At the r²SCAN+rVV10 level, Ag2O5S2 (P21/m) shows an average volume per atom of 14 Å^3/atom.